Simulation summary

- [Pt(C$_2$O$_4$)(H$_2$O)$_2$] (solvent: water), square planar, singlet, ligand bound by 2 carboxyl O; ligand, in any protonation state: oxalate: B3LYP-D4/C-PCM with no outer waters platinum–carboxyl oxygen bond length 2.002 Å, platinum–water bond length 2.075 Å